Computed values

We ran r2SCAN+rVV10//rev-vdW-DF2 on the reaction Ru(C6H6)(chd)* → Ru(chd)* + C6H6* on Ru(0001) precovered with 1.3 chd per nm² (1.59 nm² cell, chd: 1,3-cyclohexadiene) (remark: the same calculation in rev-vdW-DF2 missed its lab check on clean surfaces' barriers; the search may have missed a lower arrangement of the layer; the path may rise further; any barrier to entering the layer is left out; only an estimate, as no saddle converged) and found that its energy of the transition state relative to the gas-phase reactant is -0.65 eV.
When the reaction Si2H6* → 2 SiH3* on Si-terminated tetragonal MoSi2(112) precovered with 12.1 O per nm² (lateral cell area: 1.24 nm²) is calculated with optB88-vdW//rev-vdW-DF2 (remark: the same calculation in rev-vdW-DF2 missed its lab check on clean surfaces' barriers; the layer has a lower arrangement that the search missed; the surface itself rearranges; the layer rearranges into a lower form than its reference; may include a further rebuilding of the surface; only an estimate, as no saddle converged), the energy of the transition state relative to the gas-phase reactant is 1.48 eV.
When the reaction (CH3)3CNH2* → CH3C(CH2)(CH3)NH2* + H* on Mo(110) precovered with 3.6 PF3 per nm² (1.12 nm² cell) is calculated with rev-vdW-DF2 (remark: this method missed its lab check on clean surfaces' barriers; any barrier to entering the layer is left out), the energy of the transition state relative to the gas-phase reactant is -1.12 eV.
When the reaction AlF2I* → AlFI* + F* on Al/Ir-terminated IrAl(110) is calculated with optB88-vdW//rev-vdW-DF2 (remark: the same calculation in rev-vdW-DF2 missed its lab check), the energy of the transition state relative to the gas-phase reactant is -1.62 eV.
We ran RPBE//rev-vdW-DF2 on the reaction C2H6* → C2H5* + H* on Si-terminated NiSi2(111) and found that its energy of the transition state relative to the gas-phase reactant is 1.90 eV.
We ran RPBE//rev-vdW-DF2 on the reaction SiCl3F* → SiCl2F* + Cl* on Si-terminated C54-TiSi2(111) and found that its energy of the transition state relative to the gas-phase reactant is 1.11 eV.
We ran r2SCAN+rVV10//rev-vdW-DF2 on SiCl3N(C(CH3)(NCH3))(CH3)* → Me-amd* + SiCl3* on the Co/Si-terminated CoSi(100) surface (Me-amd: N,N'-dimethylacetamidinate) (remark: the same calculation in rev-vdW-DF2 missed its lab check; DFT didn't follow the whole path; the slab's lower magnetic state isn't used) and found that its energy of the transition state relative to the gas-phase reactant is -1.27 eV.
We ran RPBE//rev-vdW-DF2 on the reaction Al(CH3)2Cl* → Al(CH3)2* + Cl* on Al-terminated γ-TiAl(110) precovered with 8.8 Cl per nm² (lateral cell area: 1.37 nm²) (remark: the barrier may be far too high, as the path may not begin at the reactant's lowest pose; the surface itself rearranges; counts from the reactant's rearranged layer; the search may have missed a lower arrangement of the layer; may include a further rebuilding of the surface; the layer is metastable; getting through the layer probably has a higher barrier) and found that its energy of the transition state relative to the gas-phase reactant is 2.78 eV.
We ran r2SCAN+rVV10//rev-vdW-DF2 on the reaction Cu(acac)2* → Cu(CH3C(O)CHC(CH2)O)(acac)* + H* on Al-terminated θ-CuAl2(001) precovered with 2.7 CH3CH(CH2)CH3 per nm² (1.83 nm² cell, acac: acetylacetonate) (remark: the same calculation in rev-vdW-DF2 missed its lab check on clean surfaces' barriers; the surface itself rearranges; the search may have missed a lower arrangement of the layer) and found that its energy of the transition state relative to the gas-phase reactant is -3.22 eV.
We ran RPBE//rev-vdW-DF2 on SiHF3* dissociation to SiF3* + H* over the Ru/Si-terminated CsCl-type RuSi(110) slab (remark: the path may rise further; it probably has a faster way to split; only an estimate, as no saddle converged; the top lies below the separated reactants or products) and found that its energy of the transition state relative to the gas-phase reactant is 0.07 eV.
When SiBrCl3* → SiBrCl2* + Cl* on the Si-terminated Mo3Si(110) surface is calculated with rev-vdW-DF2 (remark: this method missed its lab check; DFT didn't follow the whole path), the energy of the transition state relative to the gas-phase reactant is -0.34 eV.
We ran RPBE//rev-vdW-DF2 on SiCl4* → SiCl3* + Cl* on the Si-terminated TaSi2(10-12) surface and found that its energy of the transition state relative to the gas-phase reactant is 1.01 eV.
When Al(CH3)3_ads → Al(CH3)2_ads + CH3_ads on the Al/Sc-terminated (111) face of Al3Sc (areal density of preadsorbed Sc = 10.3 nm⁻²) (lateral cell area: 1.16 nm²) is calculated with r2SCAN+rVV10//rev-vdW-DF2 (remark: the same calculation in rev-vdW-DF2 missed its lab check on clean surfaces' barriers; the barrier may be too high, as the path starts above the reactants' lowest state), the energy of the transition state relative to the gas-phase reactant is -2.25 eV and the energy of the transition state less that on the clean surface, both relative to the gas is -1.26 eV.
We ran r2SCAN+rVV10//rev-vdW-DF2 on Rh(CH2CHCH2)3(ads) → Rh(CH2CHCH2)2(CH2CHCH)(ads) + H(ads) on Rh(111) at a NH precoverage of 5.7 nm⁻² (lateral cell area: 1.57 nm²) (remark: the same calculation in rev-vdW-DF2 missed its lab check on clean surfaces' barriers; the barrier may be too low, as DFT didn't follow the whole path; any barrier to entering the layer is left out; DFT didn't follow the whole path; the slab's lower magnetic state isn't used) and found that its energy of the transition state relative to the gas-phase reactant is -0.21 eV.
When the dissociation of adsorbed CH3NH2 into adsorbed CH3 and NH2 on the Al-terminated RuAl(100) surface is calculated with optB88-vdW//rev-vdW-DF2 (remark: the same calculation in rev-vdW-DF2 missed its lab check), the energy of the transition state relative to the gas-phase reactant is 0.59 eV.
We ran RPBE//rev-vdW-DF2 on SiHCl3* → SiCl3* + H* on the Si-terminated Mo5Si3(110) surface (remark: the saddle is mainly another motion than the bond's breaking) and found that its energy of the transition state relative to the gas-phase reactant is 0.58 eV.
When the dissociation of adsorbed Si2H6 into adsorbed SiH3SiH2 and H on Cu(111) is calculated with rev-vdW-DF2 (remark: this method missed its lab check; it probably has a faster way to split), the energy of the transition state relative to the gas-phase reactant is -0.85 eV.
When C2H6(ad) → C2H5(ad) + H(ad) on β-Mo2N(001) (Mo/N-terminated) is calculated with RPBE//rev-vdW-DF2, the energy of the transition state relative to the gas-phase reactant is 1.17 eV.
We ran optB88-vdW//rev-vdW-DF2 on the SiHI3* → SiI3* + H* step on the Si-terminated IrSi(011) slab (axes b < a < c) (remark: the same calculation in rev-vdW-DF2 missed its lab check; the path may rise further; it probably has a faster way to split; only an estimate, as no saddle converged; a reactant or product has no intact minimum; further bonds break past the saddle) and found that its energy of the transition state relative to the gas-phase reactant is -0.97 eV.
When the reaction SiBr3I* → SiBr2I* + Br* on Si-terminated NbSi2(10-12) is calculated with RPBE//rev-vdW-DF2 (remark: only an estimate, as no saddle converged), the energy of the transition state relative to the gas-phase reactant is 0.81 eV.
We ran optB88-vdW//rev-vdW-DF2 on the reaction SiHI3* → SiHI2* + I* on Ni/Si-terminated NiSi(010) (axes b < a < c) (remark: the same calculation in rev-vdW-DF2 missed its lab check; a reactant or product has no intact minimum) and found that its energy of the transition state relative to the gas-phase reactant is -2.29 eV.
When the reaction Rh(acac)3* → Rh(acac)2* + acac* on Si-terminated MnP-type RhSi(011) (axes b < a < c) (acac: acetylacetonate) is calculated with RPBE//rev-vdW-DF2 (remark: the path may rise further; only an estimate, as no saddle converged), the energy of the transition state relative to the gas-phase reactant is 1.21 eV.
When the reaction Al(CH3CH(CH2)CH3)2(CH2CHCH2)* → Al(CH3CH(CH2)CH3)(CH2CHCH2)* + CH3CH(CH2)CH3* on Al/Co-terminated CoAl(110) is calculated with RPBE//rev-vdW-DF2, the energy of the transition state relative to the gas-phase reactant is -0.46 eV.
We ran rev-vdW-DF2 on the reaction AlCl3* → AlCl2* + Cl* on Al/Ni-terminated NiAl(110) precovered with 7.5 Cl per nm² (lateral cell area: 0.94 nm²) (remark: this method missed its lab check on clean surfaces' barriers; the barrier may be too high, as the path starts above the reactants' lowest state; the saddle has no imaginary mode on a rigid slab; any barrier to entering the layer is left out) and found that its energy of the transition state relative to the gas-phase reactant is 0.30 eV.
When the fragmentation SiI3CH3(a) → CH3(a) + SiI3(a) on (210)-oriented TiSi with silicon termination (axis convention b < c < a) is calculated with rev-vdW-DF2 (remark: this method missed its lab check; only an estimate, as no saddle converged; further bonds break past the saddle), the energy of the transition state relative to the gas-phase reactant is -0.72 eV.
When H atom transfer from adsorbed HCN to the Si-terminated (112) surface of tetragonal WSi2, leaving CN* is calculated with optB88-vdW//rev-vdW-DF2 (remark: the same calculation in rev-vdW-DF2 missed its lab check), the energy of the transition state relative to the gas-phase reactant is -0.19 eV.